Simulation summary

| Crystal | Symmetry | System | Method | Remark | Result | experiment |
|---|---|---|---|---|---|---|
| HgAgKS2 | C2/m | +3% (010) biaxial strain | mBJ | doubtful | harmonic average of the effective mass of holes over crystal directions 0.723 m_0 | - |
| wurtzite ZnTe | - | - | PBEsol+D3 | - | harmonic average of the effective mass of holes over crystal directions 0.215 m_0 | ZnTe (zinc blende, F-43m): hole mass = 0.6 m_e (single value) |
| YBaSe2H | P4/mmm | - | PBEsol | - | harmonic average of the effective mass of holes over crystal directions 0.397 m_0; Hill shear modulus 30.59 GPa; polycrystalline Young's modulus (Hill) 76.73 GPa; elastic constant C11 136.4 GPa; elastic constant C12 28.34 GPa | - |
| GaInNa2S4 | Amm2 | - | sX-LDA | doubtful | harmonic average of the effective mass of holes over crystal directions 1.579 m_0 | - |
| GaInBa2O5 | Cm | +0.5% (001) biaxial strain | PBEsol | doubtful | harmonic average of the effective mass of holes over crystal directions 4.006 m_0 | - |
| As2SO2 | C2 | +1.5% biaxial strain in the (001) plane | LDA | - | harmonic average of the effective mass of holes over crystal directions 1.066 m_0 | - |
| V2Ag3LiK2O8 | P-4 | - | PBEsol | - | harmonic average of the effective mass of holes over crystal directions 1.586 m_0 | - |
| NaIn2Br3 | C2/c | C2 order with 56% unlike pairs | LDA | doubtful | harmonic average of the effective mass of holes over crystal directions 0.783 m_0 | - |
| C2HgN2S2 | C2/m | - | rev-vdW-DF2 | - | harmonic average of the effective mass of holes over crystal directions 1.073 m_0 | - |
| C4H4I2ZnN2 | Imma | - | optB88-vdW | - | harmonic average of the effective mass of holes over crystal directions 0.683 m_0 | - |
| LaLiTe2 | R-3m | - | PBEsol | - | harmonic average of the effective mass of holes over crystal directions 0.595 m_0; Hill shear modulus 16.82 GPa; polycrystalline Young's modulus (Hill) 43.18 GPa; elastic constant C11 61.98 GPa; elastic constant C12 21.55 GPa | - |
| AgAlP2SeS5 | P1 | - | TASK | doubtful | harmonic average of the effective mass of holes over crystal directions 1.021 m_0 | - |
| Ag2O3 | Fdd2 | -1% (100) biaxial strain | r²SCAN | doubtful | harmonic average of the effective mass of holes over crystal directions 2.884 m_0 | - |
| PdZrHfS6 | P1 | +1% (010) biaxial strain | r²SCAN | - | harmonic average of the effective mass of holes over crystal directions 0.929 m_0 | - |
| AlInPAs | P3m1 | +3% strain along the [1-100] axis, no transverse cell relaxation | r2SCAN+D3(BJ) | - | harmonic average of the effective mass of holes over crystal directions 0.232 m_0; total energy per atom referenced to zero strain 8.138 meV atom⁻¹; uniaxial normal stress (compression negative) 3.628 GPa | - |
| ZrGeSeTe3 | Cmc2_1 | - | r2SCAN+D3(BJ) | - | harmonic average of the effective mass of holes over crystal directions 0.508 m_0 | - |
| Ca2ScTaO6 | P4/mmm | - | MS2 | doubtful | harmonic average of the effective mass of holes over crystal directions 1.371 m_0 | - |
| SiBr4 | I-43m | at 0.5 GPa | r2SCAN+D3(BJ) | - | harmonic average of the effective mass of holes over crystal directions 1.386 m_0 | - |
| Sb4Se2S3 | C2/c | - | r2SCAN+rVV10 | - | harmonic average of the effective mass of holes over crystal directions 0.231 m_0; median photon energy of the optical transitions 3.471 eV | - |
| RbCs3Se2 | P-4m2 | - | SCAN+rVV10 | - | harmonic average of the effective mass of holes over crystal directions 2.045 m_0 | - |
| InAg3P2O8 | C2/m | -1.5% (001) biaxial strain | LDA | - | harmonic average of the effective mass of holes over crystal directions 2.754 m_0 | - |
| ZnCoSr2O2S2 | P3m1 | at the lattice parameters of Sr2CoZnO2Se2 | PBEsol | doubtful: the gap is so narrow that the bands may be inverted | harmonic average of the effective mass of holes over crystal directions 1.606 m_0 | - |
| 1T-Sc2CCl2 | - | - | rev-vdW-DF2 | - | harmonic average of the effective mass of holes over crystal directions 0.951 m_0; Hill shear modulus 27.24 GPa; polycrystalline Young's modulus (Hill) 68.92 GPa; elastic constant C11 178.5 GPa; elastic constant C12 43.32 GPa | - |
| AuLiH2 | R-3m | - | r²SCAN | - | harmonic average of the effective mass of holes over crystal directions 0.133 m_0 | - |